DFT-r2SCAN run on rhombohedral BiSb₃ in R3̄m, No. 166 finished: lowest optical-branch frequency at the BZ center (negative for an imaginary mode) = 38.39 cm⁻¹
DFT-PBEsol run on tetragonal CuBiOTe in P4/nmm, No. 129 finished: volume = 19.0 Å³ per atom
DFT-r2SCAN run on tetragonal ordered Ge₃Mo₀.₅W₀.₅Co₂ in I4/mmm, No. 139 finished: formation energy from the elements = 0.26 eV/atom
DFT-r2SCAN run on PbMg4SeTe4 in I4/mmm finished: volume = 27.0 Å³ per atom
DFT-HSE06 run on AlB2-type HfB2 in P6/mmm, -1% uniaxial strain along [1-100] (remark: without LO-TO splitting) finished: highest optical phonon frequency at Γ = 859 cm⁻¹
DFT-r2SCAN run on AuAgCl6 in P312, +1.12% shear strain between [0001] and [1-100] (remark: without LO-TO splitting) finished: highest optical phonon frequency at Γ = 304 cm⁻¹
DFT-HSE06 run on tetragonal Nb₂Zn in P4/nmm, No. 129 finished: calculated E_gap = 0.00 eV
PET-MAD-S 1.6 (machine-learned potential) run on rhombohedral ordered Ga₀.₂Al₀.₈As₀.₂Sb₀.₈ in R3m, No. 160, (0001)-plane biaxial strain: +3% finished: E(ε) − E(0) = 16.83 meV/atom, average of the two in-plane principal stresses (tension taken as positive) = 3.081 GPa